Simulation summary

Crystal, Symmetry, System, Method, Atomic volume [A^3/atom]
monoclinic ordered Sn0.5Ge0.5, C2/m, at 2 GPa, r2SCAN, 27.8
trigonal Mg2PbHgTe4, P3m1, -, r2SCAN, 37.3